Calculated properties

Within HSE06, a (010)-oriented Mo$_{2}$AsS$_{2}$ surface in P2$_{1}$/m (d$_{slab}$ = 9.5 Å) is found to have a DOS near E$_{F}$ (about ±0.2 eV) of 0.247 states/eV per atom.
Ba6IrPt in R-3 was studied in optB88-vdW, where its DOS near E$_{F}$ (about ±0.2 eV) equals 0.885 states/eV per atom.
N$_\text{C}$ in Ni$_{3}$AuC in Pm-3m (sublattice concentration 1/7) was studied in r2SCAN+rVV10, where its DOS near E$_{F}$ (about ±0.4 eV) equals 0.833 states/eV per atom, its DOS spin polarization near E$_{F}$ equals -21.66 %, its total spin magnetic moment of the cell equals 6.591 μ_B and its highest spin magnetic moment among all atomic sites equals 0.325 μ_B.
In$_\text{S}$ (site 3 of 3) in HfS$_{3}$ in P2$_{1}$/m (sublattice concentration 1/24) was studied in rVV10 (remark: doubtful), where its total spin magnetic moment of the cell equals 0.333 μ_B and its highest spin magnetic moment among all atomic sites equals 0.054 μ_B.